Computed values

According to rev-vdW-DF2, CH3Cl adsorbed on Al-terminated Ni2Al3(10-11) has a minimum bond length from adsorbed-species chlorine to surface aluminum of 2.65 Å, a C–H bond length in the adsorbate of 1.09 Å and a C–Cl bond length in the adsorbate of 1.81 Å.